crystal  space group  functional  result
Mg₂Ba₃  No. 164  r2SCAN  interband part of Im ε(ω) at a photon energy of 0.5 eV 38; interband part of Im ε(ω) at a photon energy of 0.75 eV 28; interband part of Im ε(ω) at a photon energy of 1 eV 19; interband part of Im ε(ω) at a photon energy of 1.25 eV 15; interband part of Im ε(ω) at a photon energy of 1.5 eV 13; interband part of Im ε(ω) at a photon energy of 2 eV 9.1
W8Mo  I4/mmm  r2SCAN  interband part of Im ε(ω) at a photon energy of 0.5 eV 18; interband part of Im ε(ω) at a photon energy of 0.75 eV 26; interband part of Im ε(ω) at a photon energy of 1 eV 20; interband part of Im ε(ω) at a photon energy of 1.25 eV 17; interband part of Im ε(ω) at a photon energy of 1.5 eV 19; interband part of Im ε(ω) at a photon energy of 2 eV 26
Au₂BaSbAs  No. 11  r²SCAN+rVV10  interband part of Im ε(ω) at a photon energy of 3 eV 13; interband part of Im ε(ω) at a photon energy of 5 eV 7.4
Au₂Pd₉Y  No. 123  r2SCAN  interband part of Im ε(ω) at a photon energy of 3 eV 12; interband part of Im ε(ω) at a photon energy of 5 eV 6.9
Sn₆Ni₄La  No. 42  r2SCAN  interband part of Im ε(ω) at a photon energy of 3 eV 18; interband part of Im ε(ω) at a photon energy of 5 eV 8.2
IrTmGe  No. 62  r2SCAN  interband part of Im ε(ω) at a photon energy of 3 eV 13; interband part of Im ε(ω) at a photon energy of 5 eV 9.3
In₃Pt₄Mg₂  No. 64  r2SCAN  interband part of Im ε(ω) at a photon energy of 3 eV 9.2; interband part of Im ε(ω) at a photon energy of 5 eV 5.9
Ag₅Pt₂La₄  No. 10  r2SCAN  interband part of Im ε(ω) at a photon energy of 0.5 eV 83; interband part of Im ε(ω) at a photon energy of 0.75 eV 45; interband part of Im ε(ω) at a photon energy of 1 eV 36; interband part of Im ε(ω) at a photon energy of 1.25 eV 23; interband part of Im ε(ω) at a photon energy of 1.5 eV 18; interband part of Im ε(ω) at a photon energy of 2 eV 11
AgPd₉Sc₂  No. 123  r2SCAN  interband part of Im ε(ω) at a photon energy of 0.5 eV 75; interband part of Im ε(ω) at a photon energy of 0.75 eV 36; interband part of Im ε(ω) at a photon energy of 1 eV 22; interband part of Im ε(ω) at a photon energy of 1.25 eV 21; interband part of Im ε(ω) at a photon energy of 1.5 eV 20; interband part of Im ε(ω) at a photon energy of 2 eV 21
Cu₇La₃Si₄  No. 12  r2SCAN  interband part of Im ε(ω) at a photon energy of 3 eV 15; interband part of Im ε(ω) at a photon energy of 5 eV 8.6
TiZr₃  No. 59  r2SCAN  interband part of Im ε(ω) at a photon energy of 3 eV 15; interband part of Im ε(ω) at a photon energy of 5 eV 8.1
Pd8Pt2Sb  C2/m  r2SCAN  interband part of Im ε(ω) at a photon energy of 0.5 eV 145; interband part of Im ε(ω) at a photon energy of 0.75 eV 83; interband part of Im ε(ω) at a photon energy of 1 eV 55; interband part of Im ε(ω) at a photon energy of 1.25 eV 39; interband part of Im ε(ω) at a photon energy of 1.5 eV 30; interband part of Im ε(ω) at a photon energy of 2 eV 20
Hg₂Ba  No. 191  r2SCAN  interband part of Im ε(ω) at a photon energy of 0.5 eV 44; interband part of Im ε(ω) at a photon energy of 0.75 eV 38; interband part of Im ε(ω) at a photon energy of 1 eV 27; interband part of Im ε(ω) at a photon energy of 1.25 eV 22; interband part of Im ε(ω) at a photon energy of 1.5 eV 19; interband part of Im ε(ω) at a photon energy of 2 eV 10
CoSc₃C₄  No. 71  r2SCAN  interband part of Im ε(ω) at a photon energy of 3 eV 9.3; interband part of Im ε(ω) at a photon energy of 5 eV 7.8
Sn₄Au₃Sr₂Ge  No. 115  r2SCAN  interband part of Im ε(ω) at a photon energy of 0.5 eV 109; interband part of Im ε(ω) at a photon energy of 0.75 eV 57; interband part of Im ε(ω) at a photon energy of 1 eV 31; interband part of Im ε(ω) at a photon energy of 1.25 eV 20; interband part of Im ε(ω) at a photon energy of 1.5 eV 15; interband part of Im ε(ω) at a photon energy of 2 eV 17
Zn₂AuCa  No. 63  r2SCAN  interband part of Im ε(ω) at a photon energy of 0.5 eV 134; interband part of Im ε(ω) at a photon energy of 0.75 eV 65; interband part of Im ε(ω) at a photon energy of 1 eV 50; interband part of Im ε(ω) at a photon energy of 1.25 eV 36; interband part of Im ε(ω) at a photon energy of 1.5 eV 23; interband part of Im ε(ω) at a photon energy of 2 eV 13
BaNiRhCu  R3m  r2SCAN  interband part of Im ε(ω) at a photon energy of 0.5 eV 63; interband part of Im ε(ω) at a photon energy of 0.75 eV 22; interband part of Im ε(ω) at a photon energy of 1 eV 18; interband part of Im ε(ω) at a photon energy of 1.25 eV 20; interband part of Im ε(ω) at a photon energy of 1.5 eV 25; interband part of Im ε(ω) at a photon energy of 2 eV 18
SnInPd₄Sc₂  No. 166  r2SCAN  interband part of Im ε(ω) at a photon energy of 0.5 eV 45; interband part of Im ε(ω) at a photon energy of 0.75 eV 32; interband part of Im ε(ω) at a photon energy of 1 eV 23; interband part of Im ε(ω) at a photon energy of 1.25 eV 15; interband part of Im ε(ω) at a photon energy of 1.5 eV 26; interband part of Im ε(ω) at a photon energy of 2 eV 7.2
Mo₂W  No. 63  r2SCAN  interband part of Im ε(ω) at a photon energy of 3 eV 24; interband part of Im ε(ω) at a photon energy of 5 eV 28
SnZn₂Ba₂As₄  No. 12  r²SCAN+rVV10  interband part of Im ε(ω) at a photon energy of 0.5 eV 19; interband part of Im ε(ω) at a photon energy of 0.75 eV 17; interband part of Im ε(ω) at a photon energy of 1 eV 17; interband part of Im ε(ω) at a photon energy of 1.25 eV 18; interband part of Im ε(ω) at a photon energy of 1.5 eV 18; interband part of Im ε(ω) at a photon energy of 2 eV 14
Au₂Pd₅Y  No. 139  r2SCAN  interband part of Im ε(ω) at a photon energy of 3 eV 13; interband part of Im ε(ω) at a photon energy of 5 eV 7.1
Mn8N  I4/mmm  r2SCAN  interband part of Im ε(ω) at a photon energy of 3 eV 10; interband part of Im ε(ω) at a photon energy of 5 eV 12
Mg3RhAl3Ge2  P-62m  r2SCAN  interband part of Im ε(ω) at a photon energy of 0.5 eV 7.9; interband part of Im ε(ω) at a photon energy of 0.75 eV 13; interband part of Im ε(ω) at a photon energy of 1 eV 18; interband part of Im ε(ω) at a photon energy of 1.25 eV 19; interband part of Im ε(ω) at a photon energy of 1.5 eV 19; interband part of Im ε(ω) at a photon energy of 2 eV 23
Al₂ZnAu₄Sr  No. 166  r2SCAN  interband part of Im ε(ω) at a photon energy of 3 eV 9.5; interband part of Im ε(ω) at a photon energy of 5 eV 4.0
Ta₃HfCa₄N₈  No. 166  r2SCAN  interband part of Im ε(ω) at a photon energy of 0.5 eV 13; interband part of Im ε(ω) at a photon energy of 0.75 eV 3.9; interband part of Im ε(ω) at a photon energy of 1 eV 1.7; interband part of Im ε(ω) at a photon energy of 1.25 eV 1.1; interband part of Im ε(ω) at a photon energy of 1.5 eV 0.76; interband part of Im ε(ω) at a photon energy of 2 eV 3.2
PdNiFe₂N  No. 123  r2SCAN  interband part of Im ε(ω) at a photon energy of 0.5 eV 38; interband part of Im ε(ω) at a photon energy of 0.75 eV 34; interband part of Im ε(ω) at a photon energy of 1 eV 36; interband part of Im ε(ω) at a photon energy of 1.25 eV 27; interband part of Im ε(ω) at a photon energy of 1.5 eV 25; interband part of Im ε(ω) at a photon energy of 2 eV 17
Ir₃RhSc₄  No. 139  r2SCAN  interband part of Im ε(ω) at a photon energy of 3 eV 6.3; interband part of Im ε(ω) at a photon energy of 5 eV 20
MoHf₆Sb₂  No. 189  r2SCAN  interband part of Im ε(ω) at a photon energy of 3 eV 15; interband part of Im ε(ω) at a photon energy of 5 eV 10
Hf2VPt  P4/mmm  r2SCAN  interband part of Im ε(ω) at a photon energy of 0.5 eV 52; interband part of Im ε(ω) at a photon energy of 0.75 eV 33; interband part of Im ε(ω) at a photon energy of 1 eV 23; interband part of Im ε(ω) at a photon energy of 1.25 eV 18; interband part of Im ε(ω) at a photon energy of 1.5 eV 21; interband part of Im ε(ω) at a photon energy of 2 eV 22
Cu₃PdMg₄  No. 123  r2SCAN  interband part of Im ε(ω) at a photon energy of 0.5 eV 49; interband part of Im ε(ω) at a photon energy of 0.75 eV 40; interband part of Im ε(ω) at a photon energy of 1 eV 12; interband part of Im ε(ω) at a photon energy of 1.25 eV 6.8; interband part of Im ε(ω) at a photon energy of 1.5 eV 7.1; interband part of Im ε(ω) at a photon energy of 2 eV 11
CoSrGe₂  No. 166  r2SCAN  interband part of Im ε(ω) at a photon energy of 0.5 eV 19; interband part of Im ε(ω) at a photon energy of 0.75 eV 31; interband part of Im ε(ω) at a photon energy of 1 eV 27; interband part of Im ε(ω) at a photon energy of 1.25 eV 21; interband part of Im ε(ω) at a photon energy of 1.5 eV 16; interband part of Im ε(ω) at a photon energy of 2 eV 8.9
PdTaZr₂  No. 123  r2SCAN  interband part of Im ε(ω) at a photon energy of 3 eV 11; interband part of Im ε(ω) at a photon energy of 5 eV 9.3